r²SCAN+rVV10 run on Ca2Al3 (Cmcm) finished: density ρ = 2.20 g cm⁻³, E_hull (compound itself excluded from the hull) = 66 meV atom⁻¹, atomization energy per atom = 3.41 eV atom⁻¹, electronic density of states at the Fermi level N(EF) = 0.43 per eV per atom
r²SCAN+U run on Cu2ScGaO4 (P-3m1) finished: density ρ = 5.36 g cm⁻³, E_hull (compound itself excluded from the hull) = 33 meV atom⁻¹
r2SCAN run on Al15Si3P11 (Pmm2) finished: density ρ = 2.30 g cm⁻³, E_hull (compound itself excluded from the hull) = 73 meV atom⁻¹, atomization energy per atom = 4.12 eV atom⁻¹, electronic density of states at the Fermi level N(EF) = 0.10 per eV per atom
r2SCAN run on VMo3N4 (P63mc) finished: density ρ = 8.36 g cm⁻³, E_hull (compound itself excluded from the hull) = 69 meV atom⁻¹, atomization energy per atom = 5.77 eV atom⁻¹, electronic density of states at the Fermi level N(EF) = 0.43 per eV per atom
PBEsol run on Ga2OF4 (Cc) finished: density ρ = 5.11 g cm⁻³, E_hull (compound itself excluded from the hull) = 41 meV atom⁻¹
r²SCAN+rVV10 run on SnSbAs (P4/nmm) finished: density ρ = 6.86 g cm⁻³, E_hull (compound itself excluded from the hull) = 73 meV atom⁻¹, atomization energy per atom = 3.10 eV atom⁻¹, electronic density of states at the Fermi level N(EF) = 0.35 per eV per atom
r²SCAN+rVV10 run on RbSb3Se5 (P21/c) finished: density ρ = 5.19 g cm⁻³, E_hull (compound itself excluded from the hull) = -2 meV atom⁻¹, atomization energy per atom = 3.06 eV atom⁻¹
r2SCAN run on AgGeAsSe3 (Cc) finished: density ρ = 5.57 g cm⁻³, E_hull (compound itself excluded from the hull) = 58 meV atom⁻¹, atomization energy per atom = 3.03 eV atom⁻¹
r2SCAN run on HfTi2TaN4 (C2/m) finished: density ρ = 10.32 g cm⁻³, E_hull (compound itself excluded from the hull) = 56 meV atom⁻¹, atomization energy per atom = 7.09 eV atom⁻¹, electronic density of states at the Fermi level N(EF) = 0.46 per eV per atom
r²SCAN+D4 run on Ge2Si4As (P-3m1) finished: density ρ = 3.65 g cm⁻³, E_hull (compound itself excluded from the hull) = 34 meV atom⁻¹
r2SCAN run on SrNiAl2 (Cmcm) finished: density ρ = 3.99 g cm⁻³, E_hull (compound itself excluded from the hull) = 22 meV atom⁻¹, atomization energy per atom = 3.85 eV atom⁻¹, electronic density of states at the Fermi level N(EF) = 0.49 per eV per atom
r²SCAN+rVV10 run on KAgZnTe2 (Pnma) finished: density ρ = 5.47 g cm⁻³, E_hull (compound itself excluded from the hull) = 21 meV atom⁻¹, atomization energy per atom = 2.80 eV atom⁻¹
r2SCAN run on HfSnO3 (R-3) finished: density ρ = 6.36 g cm⁻³, E_hull (compound itself excluded from the hull) = 119 meV atom⁻¹, atomization energy per atom = 6.35 eV atom⁻¹
r2SCAN run on YPd2Ga3 (P6/mmm) finished: density ρ = 8.19 g cm⁻³, E_hull (compound itself excluded from the hull) = 7 meV atom⁻¹, atomization energy per atom = 4.26 eV atom⁻¹, electronic density of states at the Fermi level N(EF) = 0.32 per eV per atom
PBEsol run on Cu21OTe16 (Pm) finished: density ρ = 7.62 g cm⁻³, E_hull (compound itself excluded from the hull) = 39 meV atom⁻¹, electronic density of states at the Fermi level N(EF) = 0.39 per eV per atom
optB86b-vdW run on YSbTe4 (P4/nmm) finished: density ρ = 6.74 g cm⁻³, E_hull (compound itself excluded from the hull) = 37 meV atom⁻¹, electronic density of states at the Fermi level N(EF) = 0.29 per eV per atom
r2SCAN run on Zr8N7 (P4/mmm) finished: density ρ = 7.11 g cm⁻³, E_hull (compound itself excluded from the hull) = 18 meV atom⁻¹, atomization energy per atom = 7.09 eV atom⁻¹, electronic density of states at the Fermi level N(EF) = 0.33 per eV per atom
r²SCAN+rVV10 run on CuIn (P63/mmc) finished: density ρ = 8.08 g cm⁻³, E_hull (compound itself excluded from the hull) = 79 meV atom⁻¹, atomization energy per atom = 3.37 eV atom⁻¹, electronic density of states at the Fermi level N(EF) = 0.43 per eV per atom
r²SCAN+U run on Hf2MoO6 (P-1) finished: density ρ = 9.06 g cm⁻³, E_hull (compound itself excluded from the hull) = 76 meV atom⁻¹
r2SCAN run on Ba4Hf3TaO12 (Im-3m) finished: density ρ = 8.43 g cm⁻³, E_hull (compound itself excluded from the hull) = 28 meV atom⁻¹, atomization energy per atom = 6.97 eV atom⁻¹, electronic density of states at the Fermi level N(EF) = 0.20 per eV per atom
r²SCAN+rVV10 run on BaCu2GeTe4 (P3121) finished: density ρ = 5.82 g cm⁻³, E_hull (compound itself excluded from the hull) = 36 meV atom⁻¹, atomization energy per atom = 3.65 eV atom⁻¹
r2SCAN run on ScHfNb2N4 (P-3m1) finished: density ρ = 8.80 g cm⁻³, E_hull (compound itself excluded from the hull) = 74 meV atom⁻¹, atomization energy per atom = 6.98 eV atom⁻¹, electronic density of states at the Fermi level N(EF) = 0.39 per eV per atom
r2SCAN run on Pb3CdO4 (P-43n) finished: density ρ = 9.31 g cm⁻³, E_hull (compound itself excluded from the hull) = 312 meV atom⁻¹, electronic density of states at the Fermi level N(EF) = 0.03 per eV per atom
r²SCAN+rVV10 run on Hg3TeI4 (Cc) finished: density ρ = 6.76 g cm⁻³, E_hull (compound itself excluded from the hull) = 26 meV atom⁻¹, atomization energy per atom = 1.61 eV atom⁻¹; vs experimental value: Hg3TeI4 (cubic, F-43m): density 7.03 g/cm³ (experimental; cell contents Hg2.48Te0.8I3.20)